Calculations on randomly distributed Sb_Ir substitutional defects in Ir in Fm-3m, #225 (defect-to-lattice-site ratio 12.0:100) with PBEsol yield an rms displacement u_rms of atoms from their lattice sites of 0.10 Å and a greatest principal strain in any simulation cell with respect to the perfect crystal of equal volume, uncertain by ≤2 points of 0.2 %.
With PBEsol, we obtain for randomly distributed Pd_Al substitutional defects in Al in Fm-3m, #225 (defect-to-lattice-site ratio 12.0:100) an rms displacement u_rms of atoms from their lattice sites of 0.09 Å and a greatest principal strain in any simulation cell with respect to the perfect crystal of equal volume, uncertain by ≤2 points of 0.7 %.
Calculations on randomly distributed Sn_Al substitutional defects in RuAl in Pm-3m, #221 (6.1 defects per 100 lattice sites, i.e. 12% of the Al sublattice) with PBEsol yield an rms displacement u_rms of atoms from their lattice sites of 0.04 Å and a greatest principal strain in any simulation cell with respect to the perfect crystal of equal volume, uncertain by ≤2 points of 0.1 %.
Calculations on vacancies created by randomly removing Al atoms in Al2Sc in Fd-3m, #227 (5.9 defects per 100 lattice sites, i.e. 9% of the Al sublattice) with PBEsol yield an rms displacement u_rms of atoms from their lattice sites of 0.10 Å and a greatest principal strain in any simulation cell with respect to the perfect crystal of equal volume, uncertain by ≤2 points of 1.1 %.
Calculations on randomly distributed Ti_Ru substitutional defects in Ru in P63/mmc, #194 (defect-to-lattice-site ratio 6.2:100) with PBEsol yield an rms displacement u_rms of atoms from their lattice sites of 0.03 Å and a greatest principal strain in any simulation cell with respect to the perfect crystal of equal volume, uncertain by ≤2 points of 0.2 %.
Calculations on randomly distributed Cu_Ta substitutional defects in TaC in Fm-3m, #225 (12.0 defects per 100 lattice sites, i.e. 24% of the Ta sublattice) with PBEsol (remark: not fully relaxed) yield an rms displacement u_rms of atoms from their lattice sites of 0.12 Å and a greatest principal strain in any simulation cell with respect to the perfect crystal of equal volume, uncertain by ≤2 points of 0.7 %.
Calculations on randomly distributed C interstitials in CoSi in P213, #198 (defect-to-lattice-site ratio 3.1:100, initial spin moments aligned parallel) with PBEsol (remark: the interstitials may not be on their most stable site) yield an rms displacement u_rms of atoms from their lattice sites of 0.10 Å, a greatest principal strain in any simulation cell with respect to the perfect crystal of equal volume, uncertain by ≤2 points of 0.7 %, an average interstitial–Si coordination number of 3.1 and an average interstitial–Co coordination number of 3.1.
With PBEsol, we obtain for randomly distributed Cu_Ti substitutional defects in TiN in Fm-3m, #225 (12.0 defects per 100 lattice sites, i.e. 24% of the Ti sublattice) an rms displacement u_rms of atoms from their lattice sites of 0.19 Å and a greatest principal strain in any simulation cell with respect to the perfect crystal of equal volume, uncertain by ≤2 points of 1.2 %.
With PBEsol, we obtain for randomly placed Ge atoms on Ta sites in Ta in Im-3m (3.0 per 100 lattice sites) an rms displacement u_rms of atoms from their lattice sites of 0.03 Å and a greatest principal strain in any simulation cell with respect to the perfect crystal of equal volume, uncertain by ≤2 points of 0.3 %.